interstitial H near the interface of amorphous Al2O3 on β-Ga2O3(-201) (1.2 Å into the amorphous Al2O3 from interface 2, bonded to 1 O at charge +1, bonded to 1 Ga at charge -1) was studied in hybrid DFT (HSE06) (remark: one site in one model; a metastable level; this method missed its lab check; includes rebonding), where its vertical level above valence band of β-Ga2O3 (charge 0 to -1) equals 4.44 eV, its relaxation energy after the vertical transition from charge 0 to -1 equals 2.23 eV, its vertical level above valence band of β-Ga2O3 (charge -1 to 0) equals 0.79 eV, its relaxation energy after the vertical transition from charge -1 to 0 equals 1.42 eV and its mass-weighted displacement ΔQ between charge states 0 and -1 equals 3.5 amu^½ Å.